Cu11Mg4O15 in No. 25 by r2SCAN+U → atomic volume 10 Å³/atom
niobium(IV) oxide (NbO2) in No. 88 by DFT-r2SCAN → elastic constant C16 -4.6 GPa
CuLaSSe in No. 14 by DFT-r2SCAN → energy spacing of the two uppermost valence bands 0.05 eV
GaMnS5Sr2 in No. 1 by DFT-r2SCAN → average Bader charge of Sr 1.55 e, average Bader charge of Mn 1.34 e, average Bader charge of Ga 1.29 e, average Bader charge of S -1.15 e
BaCuO7P2 in No. 2 by r2SCAN+U → EFG Vzz (Ba) -8.71 ×10²¹ V/m², electric field gradient asymmetry η at the barium nucleus 0.33, Ba quadrupolar coupling constant CQ (absolute value) 49.7 MHz, max. NQR freq. (Ba) 25.3 MHz, EFG Vzz (Cu) -18.5 ×10²¹ V/m², electric field gradient asymmetry η at the copper nucleus 0.06
Na2O6Sc2Tc in No. 12 by DFT-r2SCAN → energy above hull (E_hull) 37 meV per atom, atomization energy per atom 5.75 eV atom⁻¹, density 3.97 g/cc
La3Y in No. 65 by DFT-r2SCAN → La 5d orbital occupancy per atom 2.4, lanthanum 5d band centre (filled states only, Fermi level at zero) -0.93 eV, La 4f orbital occupancy per atom 0.1, lanthanum 4f band centre (filled states only, Fermi level at zero) -0.56 eV, Y 4d orbital occupancy per atom 1.8, yttrium 4d band centre (filled states only, Fermi level at zero) -0.84 eV
Fe7Si2Y3 in No. 166 by DFT-r2SCAN → mean Bader atomic volume of yttrium 14.9 Å^3, mean Bader atomic volume of iron 15.7 Å^3, mean Bader atomic volume of silicon 15.8 Å^3
ScSnTi in No. 129 by DFT-r2SCAN → AFM–PM transition temperature TN 117 K, mean-field ordering temperature 249 K, Curie–Weiss temperature 228 K, energy span of the magnon dispersion 426 meV, spin-wave velocity vsw (maximum) 7.1 km s⁻¹
NbPt2Rh in No. 123 by DFT-r2SCAN → Drude plasma energy ħΩ_p 3.06 eV, rms band velocity at the Fermi level 4.31 ×10⁵ m/s, ρλ 26.7 ×10⁻¹⁶ Ω m², smallest principal plasma frequency 2.89 eV, ħω_p (max) 3.38 eV, product of bulk resistivity and mean free path (ρ0λ) along the optimal axis 22.6 ×10⁻¹⁶ Ω m²
AsCuFeO6 in No. 15 by r2SCAN+U → EFG Vzz (As) 1.62 ×10²¹ V/m², electric field gradient asymmetry η at the arsenic nucleus 0.48, As quadrupolar coupling constant CQ (absolute value) 12.1 MHz, max. NQR freq. (As) 6.30 MHz
BaMoAsO6 in P312 by r2SCAN+U → bulk modulus K 103 GPa
Fe4PdW in No. 216 by DFT-HSE06 → theoretical bandgap energy 0.0 eV
BaIn6O12Sr2 in No. 174 by DFT-r2SCAN → bulk modulus K 143 GPa
SnSbP in Cm by r2SCAN+rVV10 → Sb 5p orbital occupancy per atom 3.1, antimony 5p band centre (filled states only, Fermi level at zero) -3.46 eV, P 3p orbital occupancy per atom 3.5, phosphorus 3p band centre (filled states only, Fermi level at zero) -4.46 eV
MnOs2O8 in P-1 by r2SCAN+rVV10 → net magnetic moment μ 0.0 μB per atom
C14H8AgN3O3 in No. 2 by r2SCAN+rVV10 → elastic constant C45 -0.7 GPa, elastic constant C46 1.5 GPa, elastic constant C56 -0.6 GPa
HfIr3Lu2 in No. 123 by DFT-r2SCAN → Drude plasma energy ħΩ_p 4.54 eV, rms band velocity at the Fermi level 6.12 ×10⁵ m/s, ρλ 16.2 ×10⁻¹⁶ Ω m², smallest principal plasma frequency 2.90 eV, ħω_p (max) 6.70 eV, product of bulk resistivity and mean free path (ρ0λ) along the optimal axis 8.40 ×10⁻¹⁶ Ω m²
Nb2Ge in Pnma by DFT-r2SCAN → atomic volume 17 Å³/atom
Ca2Cu4Mg3 in No. 12 by DFT-r2SCAN → lightness (L*) 90, a* value -1, CIE 1976 b* coordinate 10, CIE 1976 a,b chroma 10
Ca3MnO4 in No. 47 by r2SCAN+U → EFG Vzz (Mn) 1.83 ×10²¹ V/m², electric field gradient asymmetry η at the manganese nucleus 0.61, Mn quadrupolar coupling constant CQ (absolute value) 14.6 MHz, max. NQR freq. (Mn) 4.12 MHz
CaCd2IrO6 in P21/c by DFT-r2SCAN → Cd 4d orbital occupancy per atom 9.9, DOS-weighted average of E − E_VBM over occupied Cd 4d states -7.08 eV, Ir 5d orbital occupancy per atom 6.0, DOS-weighted average of E − E_VBM over occupied Ir 5d states -4.89 eV, O 2p orbital occupancy per atom 5.1, DOS-weighted average of E − E_VBM over occupied O 2p states -2.83 eV
V5Mo5Si6 in Amm2 by DFT-r2SCAN → ΔHf -0.5 eV atom⁻¹
AcBrCl2 in No. 6 by r2SCAN+rVV10 → elastic constant C44 24.6 GPa, elastic constant C55 12.0 GPa, elastic constant C66 24.3 GPa, elastic constant C15 0.5 GPa, elastic constant C25 0.7 GPa, elastic constant C35 0.7 GPa
Mg2SbSc in No. 123 by DFT-r2SCAN → Mg quadrupolar coupling constant CQ (absolute value) 8.08 MHz, max. NQR freq. (Mg) 2.35 MHz, EFG Vzz (Sb) 12.6 ×10²¹ V/m², electric field gradient asymmetry η at the antimony nucleus 0.03, Sb quadrupolar coupling constant CQ (absolute value) 166 MHz, max. NQR freq. (Sb) 49.8 MHz
NiPd4 in No. 139 by DFT-r2SCAN → mean Bader atomic volume of nickel 10.5 Å^3, mean Bader atomic volume of palladium 15.1 Å^3
LaCoSn5 in P4/mmm by DFT-r2SCAN → Co quadrupolar coupling constant CQ (absolute value) 5.82 MHz, max. NQR freq. (Co) 1.24 MHz
CoMn4V3 in No. 123 by DFT-r2SCAN → average Bader charge of V 0.62 e, average Bader charge of Mn -0.33 e, average Bader charge of Co -0.53 e
BiHfTi4 in No. 12 by DFT-r2SCAN → hafnium 5d density of states at the Fermi energy per eV per hafnium atom 0.84, titanium 3d density of states at the Fermi energy per eV per titanium atom 0.64, bismuth 6s density of states at the Fermi energy per eV per bismuth atom 0.007, bismuth 6p density of states at the Fermi energy per eV per bismuth atom 0.083
Se2Ti3 in No. 139 by r2SCAN+rVV10 → elastic constant C11 201 GPa, elastic constant C12 84.3 GPa, elastic constant C13 15.9 GPa, elastic constant C33 56.6 GPa, elastic constant C44 21.9 GPa, elastic constant C66 113 GPa
magnesium zirconium trioxide (MgZrO3) in No. 148 by DFT-r2SCAN → B/G 2.02, speed of sound (longitudinal) 7.43 km s⁻¹, shear wave velocity 4.06 km s⁻¹, average sound velocity 4.53 km s⁻¹, characteristic Debye temperature Θ 595 K, κL,min 1.7 W m-1 K-1
Y2BiSb in R-3m, 121Sb Mössbauer spectrum by r2SCAN+rVV10 → isomer shift at Sb nuclei (InSb standard) 1.50 mm/s, eQV_zz(Sb) 0.18 mm/s, EFG Vzz (Sb) -0.40 ×10²¹ V/m², electric field gradient asymmetry η at the antimony nucleus 0.00